DFT results

When Li11FeCr2Ti4O18 (space group C2/m) is calculated with r²SCAN+U, the largest atomic magnetic moment is 3.98 μ_B, the volume magnetization μ0M is 0.00 T and the min(E_non-FM) − EFM is -43 meV per magnetic atom.
We ran r²SCAN on CaAg4O3 (space group P-1) and found that its crystallographic density Dx is 6.45 g/cm³, its E_hull (compound itself excluded from the hull) is 73 meV per atom and its atomization energy per atom is 3.62 eV/atom.
When Co2Hf2NbN5 (space group P-3m1) is calculated with r²SCAN (remark: the magnetic order is undecided), the largest atomic magnetic moment is 1.84 μ_B, the volume magnetization μ0M is 0.37 T, the absolute DOS spin polarization at EF is 96 % and the min(E_non-FM) − EFM is 1 meV per magnetic atom.
When Sc2SnSe5 (space group C2/m) is calculated with r²SCAN+rVV10, the crystallographic density Dx is 4.94 g/cm³ and the atomization energy per atom is 4.48 eV/atom.
We ran r²SCAN on MgBe2H6 (111) (space group C2/c) and found that its surface energy σ is 0.39 J m-2.
When Ni(SCN)2 (space group C2/m) is calculated with r²SCAN+rVV10, the G is 16 GPa and the Young's modulus E is 42 GPa.
We ran r²SCAN on Zr2AgSi (space group P-1) and found that its magnetization M is 0.00 μB/atom.
We ran r²SCAN on Pr2Cd6O8(O2) (space group C2/m) (remark: 4f moments left out) and found that its magnetization M is 0.00 μB/atom.
We ran r²SCAN on Mn2O(AsO4) (space group C2/c) and found that its formation energy is -1.75 eV/atom.
When Zn4BeO5 (space group I-4) is calculated with r²SCAN, the cell volume per atom is 10.6 Å^3/atom.
When Ni2CoSe6 (space group Pbca) (double counting: fixed, bands: r2scan, kelvin: 600) is calculated with r²SCAN+DMFT at 600 K with a fixed double counting, paramagnetic, the Eg (DMFT, paramagnetic) is 0.0 eV, the largest screened local moment along one axis from paramagnetic DMFT is 0.60 μ_B and the max. local √⟨m_z²⟩ (DMFT) is 1.46 μ_B.
In the lab, ZnMoO4 (P-1) shows a formation enthalpy of -1139.7 kJ/mol. We ran r²SCAN on ZnMoO4 (space group P6_3mc) and found that its formation energy is -1.94 eV/atom.